- trigonal Al₂PAs (space group P3m1), (11-20)-oriented surface, t_film = 9.8 Å: PBEsol CBM depth below vacuum 4.00 eV
- tetragonal PbMgO₂ (space group P4/nmm), (100)-oriented surface, t_film = 9.6 Å: HSE06+D3(BJ) CBM depth below vacuum 3.34 eV
- perovskite ZrBaS₃ (space group Pnma), (100)-oriented surface, t_film = 10.6 Å: r²SCAN CBM depth below vacuum 4.72 eV
- In2PAs (space group R3m), (11-20) surface, 6.3 Å film: LDA CBM depth below vacuum 4.69 eV
- SiGe (space group R-3m), (10-10) surface, 6.9 Å film, hydrogen-capped: r²SCAN CBM depth below vacuum 3.34 eV
- GeS, isolated sheet: HSE03 CBM depth below vacuum 3.14 eV
- trigonal SnPb₂S₂Se (space group P3m1), (11-20)-oriented surface, t_film = 6.4 Å: HSE06@PBE CBM depth below vacuum 3.78 eV
- MgZnO2 (space group C2/m), (010) surface, 7.5 Å film: PBE CBM depth below vacuum 4.01 eV
- trigonal ZnMgSSe (space group P3m1), (11-20)-oriented surface, t_film = 7.9 Å: PBEsol CBM depth below vacuum 3.53 eV
- tetragonal SnO, isolated sheet, 1-layer-thick film: PBE+D3 CBM depth below vacuum 2.27 eV; vs experiment: SnO (P4/nmm): electron affinity 3.8 eV (printed film about 4 nm thick, UPS)
- InCl, (001)-oriented film, thickness ≈ 9 Å, Au substituted for the outermost In: PBEsol CBM depth below vacuum 3.81 eV
- hexagonal InAlO₃ (space group P6₃/mmc), (10-10)-oriented surface, t_film = 8.5 Å: PBE CBM depth below vacuum 4.44 eV
- ZrO₂, (010)-oriented film, ≈8-Å-thick layer: HSE06@PBE CBM depth below vacuum 1.35 eV
- rhombohedral Sb₂Se₂Te (space group R3m), isolated sheet, 3 layers thick: r2SCAN+D3(BJ) (remark: doubtful) CBM depth below vacuum 5.33 eV
- diamond-cubic Ge (space group Fd-3m), (110) surface, 10.0 Å film, hydrogen-capped: PBEsol CBM depth below vacuum 3.68 eV
- trigonal GaInN₂ (space group P3m1), (11-20)-oriented surface, t_film = 8.4 Å: WC CBM depth below vacuum 4.53 eV